Simulation summary

According to DFT-PBEsol, Co2InP2 [I4/mmm] has an E_f of -0.3 eV atom⁻¹.
According to DFT-r2SCAN, CsNaHfO3 [I4mm] has an atomic volume of 17 Å3/atom.
At the DFT-PBEsol level, Sr₂In₅Al [P4/mmm, #123] shows an E_f of -0.3 eV atom⁻¹.
According to derived from r2SCAN and from harmonic phonons (PBEsol), Li4NpO5 [I4/m] has a ρc_v (PBEsol, harmonic, 298 K) of 3.36 MJ/(m³·K).
According to DFT-r2SCAN, LaCoBeP₂ [I4̄m2, #119] has an atomic volume of 16 Å3/atom.
According to DFT-r2SCAN, wolframite-type magnesium molybdate has a ρ of 4.69 g cm⁻³, an energy relative to competing phases of 6 meV per atom and an atomisation energy per atom of 5.60 eV atom⁻¹.
According to DFT-r2SCAN, Rb₂Ag₃P₂ [P3̄m1, #164] has an E_f of -0.3 eV atom⁻¹.
At the a learned potential, at 300 K with vibrations, on a structure that the potential relaxed and DFT didn't level, CaAgBi [P6₃mc, #186] shows a V(300 K) from an ML potential including phonons of 26.33 Å3/atom.
At the r2SCAN+D4 level, Li₂TiS₃ [C2/m, #12] shows a ρ of 2.70 g cm⁻³ and an energy relative to competing phases of -40 meV per atom.
According to DFT-PBEsol, LaRh2Ge2 [I4/mmm] has a net spin moment of 0.0 Bohr magnetons per atom.
At the DFT-r2SCAN level, calcite-type gallium borate [R3̄c, #167] shows an E_f of -2.3 eV atom⁻¹.
At the r2SCAN+rVV10 level, SrRhGe [P4/nmm, #129] shows a calculated band-gap energy of 0.0 eV.